Task: estimate the r²SCAN on HSE06 geometries result for a W interstitial in hexagonal GaN (charge +3, spin 1/2, about Cs symmetry, nucleus: Ga with 4 N at 1.90 to 1.97 Å, 2.95 Å from the atom with the most spin, mean of 2 alike) (remark: the isotropic part lacks core polarization; in a test radical the isotropic part was over 25% off the all-electron value).
Answer: ⁶⁹Ga isotropic hyperfine coupling 125 MHz and ⁶⁹Ga anisotropic hyperfine parameter b (A∥ = a + 2b) 4.51 MHz

Q: What does DFT-HSE06 give for an O self-interstitial in beta-Ga2O3 (charge +1, spin 1/2, about C1 symmetry, nucleus: Ga with 6 O at 1.92 to 2.06 Å, 2.94 Å from the atom with the most spin) (remark: the isotropic part lacks core polarization)?
A: The ⁶⁹Ga isotropic hyperfine coupling is -19.2 MHz and the ⁶⁹Ga anisotropic hyperfine parameter b (A∥ = a + 2b) is 0.11 MHz.

Task: estimate the DD-PBE0 on HSE06 geometries result for N at the O position adjacent to N at the O position in monoclinic Ga1 In1 O4 Zn1 (space group P2/m) (Ga and Zn ordered in rows, charge +3, spin 1/2, on the O site with 2 Ga and 2 Zn at a mean 1.99 Å and the O site with 1 Ga and 3 In at a mean 2.15 Å, about Cs symmetry, nucleus: Ga with 3 O at 1.80 to 1.83 Å and 1 N at 1.98 Å, 2.47 Å from the atom with the most spin) (remark: the isotropic part lacks core polarization).
Answer: ⁶⁹Ga isotropic hyperfine coupling 295 MHz and ⁶⁹Ga anisotropic hyperfine parameter b (A∥ = a + 2b) 26.9 MHz